Formula, System, Functional, Remark, Result
GaAs (F-43m) with Sb on 3.12% of the As sites (6.9×10²⁰ cm⁻³), "periodic array of neutral dopants, at the undoped r2SCAN lattice, no spin-orbit coupling", LAK on r2SCAN geometries, not checked against measurements, host-band free-carrier density normalised to the dopant density 0.00
ZnO (P63mc) with Pb on 6.25% of the Zn sites (2.6×10²¹ cm⁻³), "periodic array of neutral dopants, at the undoped r2SCAN lattice, no spin-orbit coupling", r2SCAN, not checked against measurements; one dopant per cell can't show mixed charge states, host-band free-carrier density normalised to the dopant density 0.00
2H-MoSe₂ (P63/mmc) substitutionally doped with tungsten to 6.7×10²⁰ cm⁻³ (4.17% of the molybdenum sites), "bulk layered crystal, periodic array of neutral dopants, at the undoped r2SCAN+rVV10 lattice, no spin-orbit coupling", HSE06 on r2SCAN+rVV10 geometries, not checked against measurements, host-band free-carrier density normalised to the dopant density 0.00; theoretical undoped host band gap 1.388 eV; theoretical lowest unoccupied minus highest occupied band energy in the doped supercell over the k-point set 1.390 eV
bulk SnO₂ (P42/mnm) in which V substitutes for 4.17 mol% of the Sn (dopant density 1.1×10²¹ cm⁻³), "periodic array of neutral dopants, at the undoped r2SCAN lattice, no spin-orbit coupling", r2SCAN, not checked against measurements; one dopant per cell can't show mixed charge states, host-band free-carrier density normalised to the dopant density 0.00
Ia-3 In₂O₃ with 9.5×10²⁰ Mn atoms/cm³ occupying 3.12% of the In positions, "periodic array of neutral dopants, site beside 6 O, at the undoped r2SCAN lattice, site symmetry 2, no spin-orbit coupling", r2SCAN, "not checked against measurements; another form is close in energy, and other methods may prefer it; one dopant per cell can't show mixed charge states", host-band free-carrier density normalised to the dopant density 0.00
GaAs (F-43m) with B on 3.12% of the Ga sites (6.9×10²⁰ cm⁻³), "periodic array of neutral dopants, at the undoped r2SCAN lattice, no spin-orbit coupling", LAK on r2SCAN geometries, not checked against measurements, host-band free-carrier density normalised to the dopant density 0.00